DFT results

ordered GaSe0.5S0.5 [P63mc], under uniaxial strain of +1% in the [1-100] direction by PBE+D3 => direction-averaged hole mass m_h (harmonic mean) 0.302 m0, ΔE vs. the undeformed cell 0.713 meV atom⁻¹, tension-positive uniaxial stress 0.935 GPa
GaSe, freestanding sheet by r2SCAN+rVV10 => direction-averaged hole mass m_h (harmonic mean) 2.886 m0
Ba3HfTi2O9 [Pmm2], +1.6% uniaxial strain along [010] by DFT (PBEsol) (remark: doubtful) => direction-averaged hole mass m_h (harmonic mean) 1.211 m0
ordered In0.5Ga0.5Te, freestanding sheet by PBE+SOC (remark: doubtful) => direction-averaged hole mass m_h (harmonic mean) 0.188 m0
O6Pb2TiZr [P4/mmm], P = 3 GPa by DFT (PBE) => direction-averaged hole mass m_h (harmonic mean) 0.453 m0
SrPbZrHfO6 [I-4] by WC (remark: doubtful) => direction-averaged hole mass m_h (harmonic mean) 1.849 m0
ordered Hf0.4Ti0.6O2 [R-3m] by DFT (PBE) => direction-averaged hole mass m_h (harmonic mean) 0.701 m0
LuO6Y3 [R3] by DFT (PBEsol) (remark: doubtful) => direction-averaged hole mass m_h (harmonic mean) 2.005 m0
InGa2PAs2 [Imm2], -3% biaxial strain in the (001) plane by DFT (PBE) => direction-averaged hole mass m_h (harmonic mean) 0.094 m0
Ba2O9SrTi3 [P4mm], ε_biax = +2.4% in the (001) plane, all other strains zero by DFT (PBEsol) => direction-averaged hole mass m_h (harmonic mean) 1.176 m0, mean in-plane normal stress in the tension-positive convention 8.796 GPa
Si11Sn [Cm] by GFN1-xTB (tight binding) => direction-averaged hole mass m_h (harmonic mean) 0.255 m0, G_VRH 42.58 GPa, Young's modulus (Voigt–Reuss–Hill average) 109.0 GPa, Poisson's ratio (Voigt–Reuss–Hill average) 0.280, Vickers hardness (empirical model) 6.430 GPa
ordered AlAs0.75Sb0.25 [R3m], biaxially strained by +2.4% in the (10-10) plane by DFT (LDA) (remark: doubtful: the gap is so narrow that the bands may be inverted) => direction-averaged hole mass m_h (harmonic mean) 0.208 m0
Li2BiNbO6 [R3] by revPBE (remark: doubtful) => direction-averaged hole mass m_h (harmonic mean) 6.055 m0
O6Si2Sn [C2], in the GeSi2O6 lattice by mBJ => direction-averaged hole mass m_h (harmonic mean) 3.008 m0
rhombohedral GeI3Rb, biaxially strained by +3% in the (10-10) plane by DFT (PBEsol) (remark: doubtful: the k-mesh, or the interpolation on it, may be too coarse) => direction-averaged hole mass m_h (harmonic mean) 0.081 m0, ΔE vs. the undeformed cell 5.056 meV atom⁻¹
La2YAlO6 [P-6m2] by SCAN (remark: doubtful) => direction-averaged hole mass m_h (harmonic mean) 2.335 m0